Simulation summary

r2SCAN with half a core hole gives an O atom (neighbours Zn at 2.06 Å (which has 5 O), In at 2.15 Å (5 O), In at 2.24 Å (6 O), In at 2.40 Å (5 O); 3.84 Å from the defect) at an O vacancy (charge 0; the missing O was bonded to 4 In; nearest metals In at 1.8 Å, In at 2.0 Å, In at 2.8 Å, In at 2.8 Å and In at 3.7 Å) in amorphous ternary oxide containing indium and zinc in a mole ratio of 5 to 1 (remark: such values missed their lab check; a learned potential made the glass; the structure isn't a minimum in HSE06; it may ionize in a larger cell; includes a lasting rearrangement of the glass) a chemical shift of the O K absorption edge onset vs. the same atom with the defect absent of -0.12 eV and a centre-of-gravity shift of the O K-edge absorption spectrum with respect to the same atom in the defect-free cell of 0.32 eV.
r2SCAN with a full core hole predicts that the O atom (of those within 4 Å) whose 1s level changes most at an O vacancy (charge +2) in amorphous phase of In-Ga-Zn-O with 2:1:2 cation stoichiometry (remark: such values missed their lab check; a learned potential made the glass; some sites include a lasting rearrangement of the glass) has an O K-edge XAS onset shift vs. the same atom without the defect (mean of the 3 sites with 2 In and 2 Zn nearest neighbors) of -0.35 eV, an O K-edge XAS onset shift vs. the same atom without the defect (mean of the 3 sites with 3 In and 1 Zn nearest neighbors) of 0.13 eV, an average defect-induced shift in the absorption onset of the O K edge, same atom with and without the defect, for the 4 absorbing sites bonded to 1 In, 1 Ga and 1 Zn of -0.05 eV, a defect-induced shift of the O K-edge XANES centroid for the same atom (mean of 31 sites) of -0.05 eV, an O K-edge absorption centroid shift relative to the same atom without the defect, minimum over 31 sites of -0.65 eV and a first-moment (centroid) shift ΔE of the O K-edge absorption versus the same atom in the defect-free host, highest of 31 sites of 0.54 eV.
r2SCAN with a full core hole predicts that an O atom (of a hydroxyl; neighbours Ga at 1.95 Å (which has 5 O), Zn at 1.97 Å (4 O); H at 0.990 Å; 0.99 Å from the defect) at interstitial H (charge +1; as a hydroxyl; nearest metals Zn at 2.2 Å, Zn at 2.6 Å, Ga at 2.7 Å, Ga at 2.8 Å and In at 2.9 Å) in amorphous phase of In-Ga-Zn-O with 1:2:1 cation stoichiometry (remark: such values missed their lab check; a learned potential made the glass) has a chemical shift of the O K absorption edge onset vs. the same atom with the defect absent of 1.23 eV and a centre-of-gravity shift of the O K-edge absorption spectrum with respect to the same atom in the defect-free cell of 0.91 eV.
LAK with a full core hole on r2SCAN geometries gives a hydroxyl's O at interstitial H (charge +1) in amorphous ternary oxide containing indium and gallium in a mole ratio of 1 to 2 (remark: such values missed their lab check; a learned potential made the glass; some sites aren't minima in HSE06; some sites include a lasting rearrangement of the glass) an O K-edge XANES onset shift vs. the same atom without the defect (max of 32 sites) of 2.96 eV, a 1σ width of the distribution of O K-edge absorption onset shifts over 32 sites of 0.47 eV, a mean O K-edge threshold shift with respect to the defect-free structure at the same site, 7 sites bonded to 2 Ga of 1.86 eV, an O K-edge XAS onset shift vs. the same atom without the defect (mean of the 7 sites with 2 In and 1 Ga nearest neighbors) of 1.93 eV, an O K-edge XAS onset shift vs. the same atom without the defect (mean of the 10 sites with 1 In and 1 Ga nearest neighbors) of 1.76 eV and an O K-edge XAS onset shift vs. the same atom without the defect (mean of the 4 sites with 1 In and 2 Ga nearest neighbors) of 1.83 eV.
r2SCAN with a full core hole gives the O atom (of those within 4 Å) whose 1s level changes most at an O vacancy (charge 0) in amorphous phase of In-Ga-Zn-O with 1:3:2 cation stoichiometry (remark: such values missed their lab check; a learned potential made the glass; some sites include a lasting rearrangement of the glass) an average defect-induced shift in the absorption onset of the O K edge, same atom with and without the defect, for the 4 absorbing sites bonded to 1 In, 2 Ga and 1 Zn of -0.50 eV, an average defect-induced shift in the absorption onset of the O K edge, same atom with and without the defect, for the 3 absorbing sites bonded to 1 In, 1 Ga and 1 Zn of -0.13 eV, a defect-induced shift of the O K-edge XANES centroid for the same atom (mean of 32 sites) of 0.02 eV, an O K-edge absorption centroid shift relative to the same atom without the defect, minimum over 32 sites of -0.41 eV and a first-moment (centroid) shift ΔE of the O K-edge absorption versus the same atom in the defect-free host, highest of 32 sites of 0.51 eV.
r2SCAN with a full core hole gives an O atom (neighbours In at 2.14 Å (which has 5 O), In at 2.15 Å (6 O), In at 2.21 Å (5 O), In at 2.38 Å (6 O); 2.42 Å from the defect) at an O vacancy (charge 0; the missing O was bonded to 4 In; nearest metals In at 2.0 Å, In at 2.2 Å, In at 2.5 Å, In at 2.5 Å and In at 3.4 Å) in amorphous In2O3 (a-In2O3) (remark: such values missed their lab check; a learned potential made the glass; it may ionize in a larger cell) a chemical shift of the O K absorption edge onset vs. the same atom with the defect absent of -0.70 eV and a centre-of-gravity shift of the O K-edge absorption spectrum with respect to the same atom in the defect-free cell of -0.16 eV.
r2SCAN with half a core hole predicts that an O atom (neighbours Ga at 1.81 Å (which has 4 O), In at 2.12 Å (6 O), In at 2.15 Å (6 O); 1.58 Å from the defect) at an O vacancy (charge +2; the missing O was bonded to 3 In and 1 Ga; nearest metals In at 2.0 Å, Ga at 2.2 Å, In at 2.4 Å, In at 2.8 Å and Zn at 3.5 Å) in amorphous InGaZnO4 of low density (4.75 g/cm³) (remark: such values missed their lab check; a learned potential made the glass) has a chemical shift of the O K absorption edge onset vs. the same atom with the defect absent of -0.36 eV and a centre-of-gravity shift of the O K-edge absorption spectrum with respect to the same atom in the defect-free cell of 0.09 eV.
LAK with a full core hole on r2SCAN geometries gives an O atom (neighbours Ga at 1.91 Å (which has 3 O), Zn at 1.94 Å (4 O), Zn at 2.11 Å (4 O), Zn at 2.13 Å (4 O); 2.37 Å from the defect) at an O vacancy (charge 0; the missing O was bonded to 2 Ga and 1 Zn; nearest metals Ga at 1.4 Å, Ga at 1.5 Å, Zn at 2.1 Å, Zn at 3.1 Å and Ga at 3.1 Å) in amorphous ternary oxide containing gallium and zinc in a mole ratio of 2 to 1 (remark: such values missed their lab check; a learned potential made the glass) a chemical shift of the O K absorption edge onset vs. the same atom with the defect absent of -0.40 eV and a centre-of-gravity shift of the O K-edge absorption spectrum with respect to the same atom in the defect-free cell of -0.03 eV.
LAK with a full core hole on r2SCAN geometries predicts that an O atom (neighbours Ga at 1.86 Å (which has 4 O), Zn at 2.02 Å (4 O), In at 2.24 Å (5 O), In at 2.43 Å (6 O); 2.14 Å from the defect) at an O vacancy (charge +2; the missing O was bonded to 2 In and 1 Ga; nearest metals In at 2.0 Å, Ga at 2.1 Å, In at 2.7 Å, Zn at 3.1 Å and Ga at 3.1 Å) in amorphous phase of In-Ga-Zn-O with 4:1:1 cation stoichiometry (remark: such values missed their lab check; a learned potential made the glass) has a chemical shift of the O K absorption edge onset vs. the same atom with the defect absent of 0.06 eV and a centre-of-gravity shift of the O K-edge absorption spectrum with respect to the same atom in the defect-free cell of -0.50 eV.
LAK with a full core hole on r2SCAN geometries gives an O atom (neighbours Ga at 1.96 Å (which has 4 O), Ga at 1.98 Å (4 O), Zn at 1.98 Å (4 O), Zn at 2.24 Å (4 O); 2.81 Å from the defect) at an O vacancy (charge +2; the missing O was bonded to 2 Ga and 2 Zn; nearest metals Zn at 2.1 Å, Ga at 2.5 Å, Zn at 2.5 Å, Ga at 3.3 Å and Ga at 3.3 Å) in amorphous In-Ga-Zn oxide (In:Ga:Zn = 1:3:6) (remark: such values missed their lab check; a learned potential made the glass; includes a lasting rearrangement of the glass) a chemical shift of the O K absorption edge onset vs. the same atom with the defect absent of 0.17 eV and a centre-of-gravity shift of the O K-edge absorption spectrum with respect to the same atom in the defect-free cell of -0.23 eV.
LAK with a full core hole on r2SCAN geometries predicts that the O atom (of those within 4 Å) whose 1s level changes most at an O vacancy (charge +2) in amorphous phase of In-Ga-Zn-O with 1:1:4 cation stoichiometry (remark: such values missed their lab check; a learned potential made the glass; some sites include a lasting rearrangement of the glass) has an O K-edge XAS onset shift vs. the same atom without the defect (mean of the 4 sites with 1 Ga and 3 Zn nearest neighbors) of 0.34 eV, an average defect-induced shift in the absorption onset of the O K edge, same atom with and without the defect, for the 5 absorbing sites bonded to 1 In, 1 Ga and 1 Zn of -0.39 eV, a mean O K-edge threshold shift with respect to the defect-free structure at the same site, 4 sites bonded to 4 Zn of -0.33 eV, a defect-induced shift of the O K-edge XANES centroid for the same atom (mean of 24 sites) of -0.14 eV, an O K-edge absorption centroid shift relative to the same atom without the defect, minimum over 24 sites of -0.83 eV and a first-moment (centroid) shift ΔE of the O K-edge absorption versus the same atom in the defect-free host, highest of 24 sites of 0.19 eV.
LAK with a full core hole on r2SCAN geometries predicts that an O atom (of a hydroxyl; neighbours Zn at 1.92 Å (which has 4 O), Zn at 1.95 Å (4 O); H at 0.991 Å; 0.99 Å from the defect) at interstitial H (charge +1; as a hydroxyl; nearest metals Zn at 2.5 Å, Zn at 2.5 Å, Zn at 2.6 Å, Zn at 2.8 Å and Zn at 2.9 Å) in amorphous Ga-Zn oxide (Ga:Zn = 1:5) (remark: such values missed their lab check; a learned potential made the glass; includes a lasting rearrangement of the glass) has a chemical shift of the O K absorption edge onset vs. the same atom with the defect absent of 1.85 eV and a centre-of-gravity shift of the O K-edge absorption spectrum with respect to the same atom in the defect-free cell of 0.92 eV.